DFT results

crystal; symmetry; method; density of states within about 0.4 eV of the Fermi level [states/eV per atom]; spin polarisation near the Fermi level [%]; largest spin moment on one atom [μB]
WVS3Se; #44; r2SCAN+D3(BJ); 0.135; -54.20; 1.014